Calculated properties

1. zinc-blende gallium(III) nitride, substitutional vanadium on the Ga site, substituted fraction x = 1/16: r²SCAN substitution energy E_sub 0.02 eV
2. In3Se4 (C2/m), (110) slab, 11.4 Å slab: HSE WF 4.51 eV
3. NaTaOCl4 (C2/m), nanosheet, thickness 1 layer: r²SCAN+D3(BJ) electron effective mass m* 1.23 m0
4. La5P4As (Immm): r²SCAN (remark: doubtful: the gap is so narrow that the bands may be crossed or inverted) calculated direct band gap 0.355 eV
5. RhAg8 (I4/mmm), neutral Ag vacancy (next to 11 Ag and 1 Rh), 27-atom cell: GGA-PBEsol D(E) averaged from about 0.4 eV below to about 0.4 eV above EF 0.499 states/eV per atom
6. CaMgRu2O6 (P312): HSEsol (remark: not the ground state; doubtful) B0 127 GPa
7. LaRhGa (P4/nmm), substitutional Pb on the Ga site (PbGa), substituted fraction x = 1/8: r²SCAN+rVV10+SOC D(E) averaged from about 0.4 eV below to about 0.4 eV above EF 0.669 states/eV per atom
8. Mg3PtAu2 (P4/mmm), (110) surface, 11.2 Å film: HSE WF 4.12 eV
9. LaYPt2 (Amm2), (010) slab, 11.5 Å slab: r²SCAN+SOC surface energy 1.27 J m-2
10. VCo3Ga2 (P4/mmm): rev-vdW-DF2 D(E) averaged from about 0.2 eV below to about 0.2 eV above EF 0.728 states/eV per atom
11. Y4Sn3Si5 (C2): r²SCAN (remark: doubtful: it includes the strain energy of another functional's geometry) heat of formation -0.42 eV per atom
12. BaCu2Al3 (Cmcm), neutral Ba-site vacancy (VBa), 24-atom supercell: r²SCAN D(E) averaged from about 0.4 eV below to about 0.4 eV above EF 0.317 states/eV per atom
13. UCu2As2 (P-3m1), (11-20) slab, 4.0 Å slab: HSE maximum local spin moment 1.953 Bohr magnetons
14. RhGa3 (P42/mnm), (100) surface, 9.7 Å film: GGA-PBEsol WF 4.42 eV
15. RhZn2Al6 (P31m), neutral Al vacancy (4-fold site), 27-atom cell: r²SCAN average outward displacement of the defect's nearest neighbors 0.033 angstrom, maximum displacement of a host atom from its unrelaxed position 0.130 angstrom
16. Ba4Au2AsP (P2/m), substitutional Si on the P site (SiP), substituted fraction x = 1/4: PET-OMat-S (machine-learned potential) substitution energy E_sub 2.56 eV